CsK (space group P4/mmm), (110) surface, 12.2 Å film by DFT (PBEsol) (remark: doubtful) => DOS near EF (about ±0.2 eV) 0.935 states/eV per atom
HfSnO4 (space group P2/c), (001) surface, 5.3 Å film by PBE+rVV10L => E_vac − E_VBM 5.95 eV